DFT results

According to PBEsol ΔSCF on r²SCAN geometries, the complex formed by interstitial nitrogen and interstitial nitrogen in monoclinic HfO₂ (charge 0, atom: Hf with 7 O at 2.09 to 2.26 Å and 2 N at 2.26 to 2.72 Å, 2.3 Å from the defect) (remark: such values missed their lab check, which had only other elements; the frozen core may make Hf's shifts 10 to 20% too large) has a Hf 4f core-level shift (CLS) referenced to the ideal bulk crystal of 0.28 eV.

According to r²SCAN, an O atom (bonded to 4 In at 2.16 to 2.21 Å) in reduced-density amorphous InGaZnO₄ (ρ = 5.53 g cm⁻³) (quenched structure 4, no defects) (remark: such values missed their lab check; a learned potential made the glass) has a ¹⁷O quadrupolar coupling constant C_Q of 2.46 MHz and a quadrupolar asymmetry parameter ηQ of 0.05.

According to r²SCAN+rVV10, an adsorbed iridium cluster of 4 atoms on clean α-MoO₃(010) (most stable 3D or vertical isomer) (remark: an atom lies within the surface) has a shortest intracluster Ir–Ir distance of 2.40 Å, a nearest-neighbor distance to a surface O atom of 1.97 Å, a cluster charge by Bader (QTAIM) partitioning of 1.87 e, a Hirshfeld net spin population N↑ − N↓ of the cluster of 1.8 μB and an E_adh (vs. isolated cluster at its as-adsorbed geometry, positive if bound) of 7.16 eV.

According to RPBE//r²SCAN+rVV10, the reaction N-Ta(NtBu)(NEt2)2* + NH3 → N-Ta(NtBu)(NH2)(NEt2)* + HNEt2 (co-reactant's ligand exchange; following N-H* + Ta(NtBu)(NEt2)3 → N-Ta(NtBu)(NEt2)2* + HNEt2; the grafted Ta is bonded to one NH of the surface) on β-Si₃N₄(0001) with 6.0 surface NH₂ and 6.0 surface NH species per square nanometre (1.50 nm² slab cell) (remark: not checked against measurements) has an E_ads before reaction (negative = bound) of 0.07 eV, a ΔE_rxn from the separated reactants to the separated products of -0.60 eV, a reaction energy from separated reactants to separated products, best site found of -0.57 eV, a reaction energy from separated reactants to adsorbed products, before desorption of 0.81 eV and a desorption energy E_des (gaseous product) of -1.42 eV.

According to r²SCAN-D4//ωB97X-D3(BJ), the gas-phase dissociation GaBr3(NCMe) → GaBr3 + MeCN (NCMe: acetonitrile) (remark: not checked against measurements) has a BDE at 0 K of 0.84 eV.

According to r²SCAN on r²SCAN+rVV10 geometries, a C atom (in C6H14NSi; bonded to H, N and 2 C; one of 2 alike) of reacted SiH3(NiPr2) (split into C6H14NSi (on Ir) and 3 × H (on Ir)) on pristine Ir(111) (adsorbate coverage of 0.98 per nm²) (remark: other products may be lower; the hole is probably overscreened in this small cell; a charge-transfer final state, so the main line may lie higher) has a q_Bader(C) with the core hole (hole charge included) of -0.70 e and an adsorbate's uptake of Bader electrons in response to core ionisation (overstates the charge transfer) of 0.50.

At the RPBE ΔSCF on r²SCAN+rVV10 geometries level, a C atom (in CO; bonded to O, and to Ni of the surface) of reacted W(CO)6 (split into C5O5W (on Al and Ni) and CO (on Ni)) on clean NiAl(110) (adsorbate coverage of 1.08 per nm²) (remark: its lab check passed, but had no case like this; other products may be lower) shows a C 1s core-electron binding energy (CEBE) from EF on a scale anchored to one measured line of 285.95 eV.

At the transition-state theory on r²SCAN+rVV10 level, the reaction SiH3* + H* → SiH2* + H2(g) (elimination from an adsorbed fragment; the group's H leaves with the other site's H) at two bonded surface atoms (Si-SiH3 and Si-H) on otherwise H-terminated Si(110) (1.25 nm² slab cell) (remark: not checked against measurements) shows a decadic logarithm of the kinetic constant for passing over the barrier, k in s⁻¹, at 400 °C of -6.7, a decadic logarithm of the kinetic constant for passing over the barrier, k in s⁻¹, at 600 °C of -2.2, a decadic logarithm of the kinetic constant for passing over the barrier, k in s⁻¹, at 800 °C of 0.6 and a decadic logarithm of the kinetic constant for passing over the barrier, k in s⁻¹, at 1000 °C of 2.6.